lithium borocarbide (space group P6_3/mmc), (11-20) facet, 5.5 Å film by PET-OMAD-S (machine-learned potential) → surface energy per unit area 2.94 J/m²
Ga3AlN2P2 (space group Cm), (010) surface, 5.3 Å film by r2SCAN+D3(BJ) (remark: doubtful: it includes the strain energy of another functional's geometry) → surface energy per unit area 1.25 J/m²
ordered W0.5Mo0.5 (space group Imma), (010) facet, 4.4 Å film by PET-OMat-S (machine-learned potential) → surface energy per unit area 2.85 J/m²
ordered KCl0.5I0.5 (space group R-3m), (11-20) facet, 4.5 Å film by PET-MAD-S 1.6 (machine-learned potential) → surface energy per unit area 0.21 J/m²
AgHf2 (space group I4/mmm), (001) facet, 5.9 Å film by DFT (PBEsol) → surface energy per unit area 2.95 J/m²
AlBAs2 (space group R3m), (11-20) surface, 3.7 Å film by DFT (PBEsol) → surface energy per unit area 0.54 J/m²
WC-type tantalum monocarbide (space group P-6m2), (11-20) facet, 6.0 Å film by DFT-LDA (remark: doubtful: it includes the strain energy of another functional's geometry) → surface energy per unit area 2.95 J/m² [observed: TaC (phase not stated): mean surface energy 1.29 J/m² (1373 K)]
ilmenite-type magnesium metagermanate (space group R-3), (11-20) facet, 5.0 Å film by DFT (PBEsol) → surface energy per unit area 1.35 J/m²
CdMgO2 (space group R-3m), (10-10) surface, 5.4 Å film by DFT (PBE) → surface energy per unit area 1.34 J/m²
PdSe (space group P63/mmc), (11-20) surface, 5.7 Å film by DFT (PBE) (remark: doubtful: it includes the strain energy of another functional's geometry) → surface energy per unit area 0.46 J/m²
InAg (space group P3m1), (11-20) facet, 7.8 Å film by DFT (PBEsol) → surface energy per unit area 0.58 J/m²
ordered Cd0.5Zn0.5Te (space group Pmn2_1), (100) facet, 9.0 Å film by BLYP+D3(BJ) (remark: doubtful: it includes the strain energy of another functional's geometry) → surface energy per unit area 0.50 J/m²
MgZnSSe (space group P3m1), (11-20) surface, 4.1 Å film by PBEsol+D3(BJ) (remark: doubtful: it includes the strain energy of another functional's geometry) → surface energy per unit area 0.69 J/m²
ordered Mg0.5Cd0.5S (space group P3m1), (11-20) facet, 8.1 Å film by DFT (PBEsol) (remark: doubtful: it includes the strain energy of another functional's geometry) → surface energy per unit area 0.49 J/m²
La2SO6 (space group C2/c), (001) facet, 11.9 Å film by DFT (PBEsol) → surface energy per unit area 0.79 J/m²
hcp rhodium metal, (10-11) facet, 4.2 Å film by DFT (PBE) → surface energy per unit area 2.16 J/m²